## tetragonal Co$_{4}$PtAl$_{5}$ (P4/mmm, tetragonal), $\mathrm{V_{Al}}^{×}$ center (site 1 of 3), relative to the pure elements, supercell of 40 atoms
SOGGA results
remark: doubtful: it includes the strain energy of another functional's geometry
E$_{form}$: 3.83 eV

## wolframite-type ScNbO4 (P2/c), V substituting for Sc, 1 in 4
PBEsol results
ΔE$_{sub}$: 3.88 eV

## hexagonal Ti$_{2}$Sn (P6$_{3}$/mmc, hexagonal), $\mathrm{Ag_{Sn}}$ center, substitution level 1/12
SG4 results
N(E) within ~0.4 eV of E$_{F}$: 1.038 states/eV per atom

## tetragonal TaIrCoAl (P4mm, tetragonal)
PBEsol results
N(E) within ~0.4 eV of E$_{F}$: 0.634 states/eV per atom

## Sc$_{4}$FeCo$_{3}$, (100) slab, around 9 Å thick, {110} surface in the parent cubic setting, substitutional Ir on the outermost Co sites
HSE06 results
net magnetic moment μ: 0.29 Bohr magnetons per atom

## SrUSe2O8 (P-1), F substituting for O (site 5 of 8), 1 in 16
PBEsol results
total magnetization of the cell: 1 Bohr magnetons

## IrZn8 (I4/mmm)
PET-MAD-S 1.6 (machine-learned potential) results
remark: without LO-TO splitting
maximum zone-center phonon frequency (no LO-TO splitting): 191 cm-1

## trigonal K$_{3}$Ta$_{2}$FeO$_{9}$ (P$\bar{3}$m1, trigonal), $\mathrm{V_{K}}^{×}$ center (site 2 of 2), relative to the pure elements, supercell of 30 atoms
r2SCAN results
E$_{form}$: 4.68 eV

## tetragonal Ti$_{4}$MnIr (P4/mmm, tetragonal)
r2SCAN results
remark: doubtful
formation enthalpy: -0.40 eV per atom

## RbKNaSb (F-43m), (110) surface, 11.5 Å film
TASK results
electron affinity χ: 0.46 eV

## Y2Ir2O7 (Fd-3m), In substituting for Ir, 1 in 8
HSE06 results
ΔE$_{sub}$: -1.61 eV

## triclinic ordered SnS$_{0.5}$Se$_{1.5}$ (P1, triclinic), $\mathrm{As_{Se}}$ center (site 5 of 6), substitution level 1/12
rVV10 results
remark: doubtful: it relaxed to a cell whose proportions differ from the given one's by over 8%
calculated occupied-unoccupied gap: 0.000 eV

## trigonal ordered Mg$_{1.5}$Zn$_{0.5}$IrSi (P3m1, trigonal)
r2SCAN results
N(E) within ~0.4 eV of E$_{F}$: 0.245 states/eV per atom

## Sr2CuCrO3S (P4/nmm), (100) surface, 9.7 Å film
PET-OMat-S (machine-learned potential) results
surface energy σ: 0.84 J/m2

## tetragonal Sr$_{2}$In$_{7}$Ge (P$\bar{4}$m2, tetragonal), $\mathrm{Sr_{i}}^{×}$ center, 30-atom simulation cell
PBEsol results
N(E) within ~0.4 eV of E$_{F}$: 0.424 states/eV per atom

## Ta$_{4}$Rh$_{5}$, (100) slab, around 8 Å thick, {110} surface in the parent cubic setting, substitutional Ru on the outermost Rh sites
HSE06 results
work function Φ: 3.73 eV